1. As₄O₇S in P1̄, external pressure of 6 GPa: SOGGA average electron effective mass 1.60 m₀